Simulation summary

Calculations on Nb-substituted InGaZnO4 (R3m, 11.1% of the Zn sublattice, 1.4×10²¹ cm⁻³) (crystal with separate Ga and Zn layers, neutral dopants in a periodic supercell, undoped r2SCAN lattice parameters, without SOC) with TASK on r2SCAN geometries (remark: not checked against measurements) yield a mean energy of the second-lowest majority-spin Nb d level in the conduction band (above the valence band edge) of 5.86 eV, a bottom of the second-lowest majority-spin Nb d level in the conduction band (above the valence band edge) of 5.72 eV, a top of the second-lowest majority-spin Nb d level in the conduction band (above the valence band edge) of 5.94 eV, a filling of the second-lowest majority-spin Nb d level in the conduction band of 0.0 % and a share on Nb of the second-lowest majority-spin Nb d level in the conduction band of 59 %. With DFT (r2SCAN), we obtain for Nb-substituted InGaZnO4 (R3m, 11.1% of the In sublattice, 1.4×10²¹ cm⁻³) (crystalline, Ga and Zn in distinct layers, ordered neutral dopants, lattice constants fixed at pristine r2SCAN values, dopant site symmetry m, SOC neglected) (remark: not checked against measurements; another form is close in energy, and other methods may prefer it) a mean energy of the second-lowest majority-spin Nb d level in the conduction band (above the valence band edge) of 3.19 eV, a bottom of the second-lowest majority-spin Nb d level in the conduction band (above the valence band edge) of 3.16 eV, a top of the second-lowest majority-spin Nb d level in the conduction band (above the valence band edge) of 3.21 eV, a filling of the second-lowest majority-spin Nb d level in the conduction band of 0.0 % and a share on Nb of the second-lowest majority-spin Nb d level in the conduction band of 64 %. With TASK on r2SCAN geometries, we obtain for Nb-substituted InGaZnO4 (R3m, 25% of the Ga sublattice, 3.1×10²¹ cm⁻³) (crystalline, Ga and Zn in distinct layers, ordered neutral dopants, lattice constants fixed at pristine r2SCAN values, dopant site symmetry m, SOC neglected) (remark: not checked against measurements; another form is close in energy, and other methods may prefer it; its carriers are neither clearly free nor bound) a mean energy of the second-lowest majority-spin Nb d level in the conduction band (above the valence band edge) of 4.67 eV, a bottom of the second-lowest majority-spin Nb d level in the conduction band (above the valence band edge) of 4.29 eV, a top of the second-lowest majority-spin Nb d level in the conduction band (above the valence band edge) of 5.40 eV, a filling of the second-lowest majority-spin Nb d level in the conduction band of 0.0 % and a share on Nb of the second-lowest majority-spin Nb d level in the conduction band of 64 %. With DFT (r2SCAN), we obtain for β-Ga2O3 (C2/m) with Nb on 8.33% of the Ga sites (3.2×10²¹ cm⁻³) (periodic array of neutral dopants, site beside 6 O, at the undoped r2SCAN lattice, site symmetry m, no spin-orbit coupling) (remark: not checked against measurements; dopant states pin the Fermi level, so the carrier count is an estimate) a mean energy of the second-lowest majority-spin Nb d level in the conduction band (above the valence band edge) of 3.96 eV, a bottom of the second-lowest majority-spin Nb d level in the conduction band (above the valence band edge) of 3.78 eV, a top of the second-lowest majority-spin Nb d level in the conduction band (above the valence band edge) of 4.03 eV, a filling of the second-lowest majority-spin Nb d level in the conduction band of 82 % and a share on Nb of the second-lowest majority-spin Nb d level in the conduction band of 78 %. Calculations on In2O3 (cubic, Ia-3) with 6.25% Nb occupancy of the In sublattice (1.9×10²¹ cm⁻³) (neutral dopant in a periodic supercell, site coordinated by 6 O, undoped r2SCAN lattice parameters, site symmetry 2, without SOC) with TASK on r2SCAN geometries (remark: not checked against measurements; another form is close in energy, and other methods may prefer it) yield a mean energy of the second-lowest majority-spin Nb d level in the conduction band (above the valence band edge) of 4.62 eV, a bottom of the second-lowest majority-spin Nb d level in the conduction band (above the valence band edge) of 4.57 eV, a top of the second-lowest majority-spin Nb d level in the conduction band (above the valence band edge) of 4.72 eV, a filling of the second-lowest majority-spin Nb d level in the conduction band of 0.0 % and a share on Nb of the second-lowest majority-spin Nb d level in the conduction band of 70 %. With TASK on r2SCAN geometries, we obtain for the P42/mnm phase of SnO2 containing 1.7×10²¹ niobium atoms per cm³ in place of 6.25% of its tin atoms (neutral dopants in a periodic supercell, undoped r2SCAN lattice parameters, without SOC) (remark: not checked against measurements; dopant states pin the Fermi level, so the carrier count is an estimate) a mean energy of the second-lowest majority-spin Nb d level in the conduction band (above the valence band edge) of 4.65 eV, a bottom of the second-lowest majority-spin Nb d level in the conduction band (above the valence band edge) of 4.37 eV, a top of the second-lowest majority-spin Nb d level in the conduction band (above the valence band edge) of 4.85 eV, a filling of the second-lowest majority-spin Nb d level in the conduction band of 0.0 % and a share on Nb of the second-lowest majority-spin Nb d level in the conduction band of 72 %. With LAK on r2SCAN geometries, we obtain for InGaZnO4:Nb (R3m) at a doping concentration of 7.7×10²⁰ cm⁻³ (6.25% of Zn replaced) (crystal with separate Ga and Zn layers, neutral dopants in a periodic supercell, undoped r2SCAN lattice parameters, without SOC) (remark: not checked against measurements; dopant states pin the Fermi level, so the carrier count is an estimate) a mean energy of the second-lowest majority-spin Nb d level in the conduction band (above the valence band edge) of 5.31 eV, a bottom of the second-lowest majority-spin Nb d level in the conduction band (above the valence band edge) of 5.23 eV, a top of the second-lowest majority-spin Nb d level in the conduction band (above the valence band edge) of 5.44 eV, a filling of the second-lowest majority-spin Nb d level in the conduction band of 0.0 % and a share on Nb of the second-lowest majority-spin Nb d level in the conduction band of 48 %. Calculations on ZnO (P63mc) with Nb on 2.08% of the Zn sites (8.8×10²⁰ cm⁻³) (periodic array of neutral dopants, at the undoped r2SCAN lattice, site symmetry m, no spin-orbit coupling) with DFT (r2SCAN) (remark: not checked against measurements; another form is close in energy, and other methods may prefer it) yield a mean energy of the second-lowest majority-spin Nb d level in the conduction band (above the valence band edge) of 2.79 eV, a bottom of the second-lowest majority-spin Nb d level in the conduction band (above the valence band edge) of 2.75 eV, a top of the second-lowest majority-spin Nb d level in the conduction band (above the valence band edge) of 2.80 eV, a filling of the second-lowest majority-spin Nb d level in the conduction band of 5 % and a share on Nb of the second-lowest majority-spin Nb d level in the conduction band of 75 %.